Simulation summary

Ag₂ZrSiO₅ (space group No. 52)
functional: HSE
theoretical Eg: 2.64 eV

Hf₃SnO₇ (space group No. 14)
functional: DD-r²SCANH with spin-orbit coupling
DD-r²SCANH direct–fundamental gap difference Eg,dir − Eg: 0.24 eV

AuWSbO₆(001) surface (space group No. 136)
functional: r²SCAN+U
E_ads(H₂O) on a metal or metalloid ion: -0.91 eV
E_ads(NH₃) on a metal or metalloid ion: -1.60 eV
ΔΔE_ads(H₂O − NH₃) at a metal/metalloid ion site: 0.69 eV

CuPt-ordered GaSb₀.₅As₀.₅ (space group No. 160)
functional: r²SCAN+rVV10
ρ_calc: 5.48 g/cc
energy above the convex hull of competing phases: 40 meV per atom
cohesion energy: 3.26 eV atom⁻¹

In₄Hf₃O₁₂ (space group No. 2)
functional: HSE
theoretical Eg: 4.32 eV

TiSiP (space group P4/nmm)
functional: r²SCAN
net magnetization: 0.00 μ_B/atom

AcRu2Ge2 (space group I4/mmm)
functional: r²SCAN
formation energy: -0.70 eV atom⁻¹

Er3Zr3RuPd2 (space group P-62m)
functional: r²SCAN
modulus of elasticity in shear: 17.1 GPa
Young's modulus of elasticity: 48.6 GPa